First-principles data

r²SCAN+rVV10 gives a metal-ferroelectric-metal stack of (111)-oriented Pca2_1 Hf₀.₅Zr₀.₅O₂ and Pt(111) electrodes at zero bias (6 cation planes thick, ordered alloy, fcc Pt strained to fit the film, abrupt single-domain model, polarization counted from cubic fluorite, with 1 O removed for each outermost cation at its top interface, at the bottom electrode) (remark: this method missed its lab check; an electrode reconstructed; includes any change in the interface's bonding) a change in the electron barrier on polarization switching (pointing away from the electrode minus toward it) of -0.20 eV and an effective screening length of -0.030 Å.
DD-PBE0 on HSE06 geometries predicts that the point defect Tc(Al) in α-alumina (charge -1, spin 1/2, about C3 symmetry, nucleus: Al with 6 O at 1.87 to 1.98 Å, 2.65 Å from the atom with the most spin) (remark: the isotropic part lacks core polarization) has an isotropic ²⁷Al hyperfine coupling a of -7.44 MHz and an axial ²⁷Al hyperfine coupling b (A∥ = a + 2b) of 1.02 MHz.